r2SCAN predicts that NaCu2F6 [#12] has a specific energy as a positive electrode material in sodium cells of 574 Wh/kg.